DFT results

the reaction Ru(CH3)Cp(CO)2* → Ru(CH3)(CO)2* + (Cp)* on Ru(0001) precovered with 10.1 H per nm², 1.59 nm² cell / harmonic transition-state theory on RPBE//rev-vdW-DF2 (remark: the search may have missed a lower arrangement of the layer; DFT didn't follow the whole path; may be too fast, as any rise to the separated fragments isn't counted) / log10 of the forward rate constant in s⁻¹ at 200 °C 4.4 / log10 of the forward rate constant in s⁻¹ at 300 °C 6.1 / log10 of the forward rate constant in s⁻¹ at 400 °C 7.4 / log₁₀ of the reaction probability per gas-surface collision at 300 °C, without blocking by the layer -13.3
the reaction C2* → 2 C* on Ir(100) / harmonic transition-state theory on rev-vdW-DF2 (remark: this method missed its lab check on barriers) / log10 of the forward rate constant in s⁻¹ at 200 °C 1.0 / log10 of the forward rate constant in s⁻¹ at 300 °C 3.2 / log10 of the forward rate constant in s⁻¹ at 400 °C 4.6 / common logarithm of the rate constant of the back reaction in s⁻¹ per site, at 300 °C and unit coverages -8.1
reaction Rh(acac)3* → Rh(CH₃C(O)CHC(CH₂)O)(acac)2* + H* on Rh(211) predosed with 1.1 acac per nm², 1.78 nm² cell, acac: acetylacetonate / harmonic transition-state theory on RPBE//rev-vdW-DF2 (remark: the barrier may be too high, as the path starts above the reactants' lowest state; may be too fast, as any rise to the separated fragments isn't counted; the reactant is unbound in this method, so this means little) / log10 of the forward rate constant in s⁻¹ at 200 °C -8.3 / log10 of the forward rate constant in s⁻¹ at 300 °C -4.8 / log10 of the forward rate constant in s⁻¹ at 400 °C -2.4